Simulation summary

Na2ZnSe2 (space group Ibam) was studied in DFT-LDA, where its hole mass (harmonic mean over directions) equals 0.478 m_e.
ordered Hg<sub>0.5</sub>Zn<sub>0.5</sub>S (space group P6<sub>3</sub>mc, #186) ([1-100] axis strained uniaxially by +1.5%) was studied in r2SCAN meta-GGA, where its hole mass (harmonic mean over directions) equals 0.281 m_e, its energy relative to the unstrained cell equals 0.947 meV/atom and its uniaxial stress, positive in tension equals 0.917 GPa.
InGa<sub>2</sub>Al<sub>3</sub>P<sub>6</sub> (space group Cm, #8) ([001] axis strained uniaxially by +0.8%) was studied in PBEsol+D3, where its hole mass (harmonic mean over directions) equals 0.281 m_e.
M'-LuTaO4 (space group P2/c) was studied in DFT (PBE) (remark: doubtful), where its hole mass (harmonic mean over directions) equals 1.853 m_e.
CdMnTe2 (space group Cm) was studied in DFT (PBEsol) (remark: doubtful), where its hole mass (harmonic mean over directions) equals 0.380 m_e.
ordered Hf<sub>0.75</sub>Zr<sub>0.25</sub>O<sub>2</sub> (space group Pmm2, #25) was studied in SCAN (remark: doubtful), where its hole mass (harmonic mean over directions) equals 1.274 m_e.
KNaSeO<sub>4</sub> (space group P-3m1, #164) was studied in DFT (PBEsol) (remark: doubtful), where its hole mass (harmonic mean over directions) equals 4.463 m_e.
Within DFT-LDA, ordered InBr<sub>0.5</sub>I<sub>0.5</sub> (space group Cm, #8) (-2% equibiaxial strain in (001)) (remark: doubtful) is found to have a hole mass (harmonic mean over directions) of 0.165 m_e.
Within r2SCAN meta-GGA, Mg<sub>3</sub>ZnCd<sub>2</sub>S<sub>3</sub>Se<sub>3</sub> (space group Cm, #8) ([010] axis strained uniaxially by +3%) is found to have a hole mass (harmonic mean over directions) of 0.473 m_e, an energy relative to the unstrained cell of 3.522 meV/atom and a uniaxial stress, positive in tension of 1.567 GPa.
Within rSCAN, MgZn<sub>2</sub>Te<sub>3</sub> (space group P3m1, #156) is found to have a hole mass (harmonic mean over directions) of 0.284 m_e.
Within DFT (PBE), MgSnN2 (space group P3m1) (on the lattice of MgGeN2) (remark: doubtful: the gap is so narrow that the bands may be inverted) is found to have a hole mass (harmonic mean over directions) of 0.267 m_e.
CuGaSi<sub>2</sub>O<sub>6</sub> (space group C2/c, #15) (in the CuAlSi<sub>2</sub>O<sub>6</sub> lattice) was studied in DFT (PBEsol), where its hole mass (harmonic mean over directions) equals 4.828 m_e.
When B (β-rhombohedral, R-3m) is measured, the hole mass is 1.8 m_e. Within DFT (PBEsol), alpha-rhombohedral boron is found to have a hole mass (harmonic mean over directions) of 0.278 m_e.
ordered Ge<sub>0.5</sub>Si<sub>0.5</sub>O<sub>2</sub> (space group Imm2, #44) was studied in r2SCAN meta-GGA (remark: doubtful), where its hole mass (harmonic mean over directions) equals 2.143 m_e.
Cu<sub>2</sub>ScAlO<sub>4</sub> (space group P2/m, #10) was studied in DFT (PBEsol) (remark: doubtful), where its hole mass (harmonic mean over directions) equals 1.227 m_e.
Within vdW-DF-C09, K<sub>2</sub>SnBr<sub>6</sub> (potassium hexabromostannate) (space group P2<sub>1</sub>/c, #14) (remark: doubtful) is found to have a hole mass (harmonic mean over directions) of 4.325 m_e.
ordered W<sub>0.25</sub>Mo<sub>0.75</sub>S<sub>2</sub> (space group P-6m2, #187) (+2% equibiaxial strain in (0001)) was studied in GFN1-xTB (tight binding) (remark: doubtful: it relaxed to a cell whose proportions differ from the given one's by over 8%), where its hole mass (harmonic mean over directions) equals 0.815 m_e, its energy relative to the unstrained cell equals 8.479 meV/atom and its mean in-plane stress, positive in tension equals 3.751 GPa.
KO<sub>3</sub>Cl (space group Pnma, #62) ([001]–[100] shear strain: +4.5%) was studied in r2SCAN meta-GGA (remark: doubtful), where its hole mass (harmonic mean over directions) equals 8.973 m_e.
BaCaYAsO<sub>6</sub> (space group F-43m, #216) was studied in DFT (PBEsol), where its hole mass (harmonic mean over directions) equals 1.343 m_e.
monoclinic WO3 (space group P21/c) (-0.8% biaxial strain in the (001) plane) was studied in DFT (PBEsol) (remark: doubtful), where its hole mass (harmonic mean over directions) equals 1.774 m_e.
Within vdW-DF-C09, ZnSiN2 (space group R3m) is found to have a hole mass (harmonic mean over directions) of 0.554 m_e, a shear modulus (Hill average) of 90.63 GPa, a Young's modulus (Hill average) of 232.2 GPa, an elastic constant C11 of 316.7 GPa and an elastic constant C12 of 107.8 GPa.
Within MS2, LaScO<sub>3</sub> (lanthanum scandate) (space group R-3c, #167) (in the LaLuO<sub>3</sub> lattice) is found to have a hole mass (harmonic mean over directions) of 0.901 m_e.
A 2D sheet of BN (boron nitride) was studied in revPBE+D3, where its hole mass (harmonic mean over directions) equals 0.644 m_e.
TlO4Cl (space group F-43m) (+1.5% biaxial strain in the (110) plane) was studied in DFT (PBE) (remark: doubtful), where its hole mass (harmonic mean over directions) equals 3.485 m_e.
ordered Zr<sub>0.25</sub>Ti<sub>0.75</sub>O<sub>2</sub> (space group C222, #21) ([100]–[010] shear strain: +2.4%) was studied in GFN1-xTB (tight binding) (remark: doubtful: the cells may differ in a second way, such as a distortion that only some of them made, so their differences needn't come from the stated change), where its hole mass (harmonic mean over directions) equals 3.668 m_e, its energy relative to the unstrained cell equals -0.596 meV/atom and its shear stress equals 0.432 GPa.
Within LAK, KScTi<sub>2</sub>O<sub>6</sub> (space group Amm2, #38) is found to have a hole mass (harmonic mean over directions) of 1.649 m_e.
Within r2SCAN meta-GGA, Mg4SSeTe2 (space group P-42m) (remark: doubtful) is found to have a hole mass (harmonic mean over directions) of 0.655 m_e.
Li<sub>4</sub>AgBr<sub>5</sub> (space group I4/mmm, #139) (P = 2 GPa) was studied in DFT (PBE), where its hole mass (harmonic mean over directions) equals 0.483 m_e.
HfZr2O6 (space group I4/mmm) (at 3 GPa) was studied in DFT (PBEsol) (remark: doubtful), where its hole mass (harmonic mean over directions) equals 0.702 m_e.
Tl<sub>6</sub>SiGeF<sub>14</sub> (space group Cmmm, #65) (P = 6 GPa) was studied in LAK, where its hole mass (harmonic mean over directions) equals 1.059 m_e.
Within GLLB-SC, ordered GeS<sub>0.5</sub>Se<sub>0.5</sub> (space group P2<sub>1</sub>/c, #14) is found to have a hole mass (harmonic mean over directions) of 1.074 m_e.
Within WC, Na<sub>3</sub>ScF<sub>6</sub> (sodium hexafluoroscandate) (space group Fm-3m, #225) (in the Na<sub>3</sub>AlF<sub>6</sub> lattice) (remark: doubtful: a control may not isolate what it is meant to, or may not be quite as described) is found to have a hole mass (harmonic mean over directions) of 3.008 m_e.